crystal  symmetry  theory  energy of formation [eV/atom]
monoclinic Ti4Ni2Ga5  No. 10  DFT (r2SCAN)  -0.49
monoclinic Na3Mn2ScSe6  No. 12  DFT (r2SCAN)  -1.27
orthorhombic Au2ZnAl6  No. 71  DFT (r2SCAN)  -0.32
orthorhombic FeTaTe4  No. 31  r2SCAN+rVV10  -0.25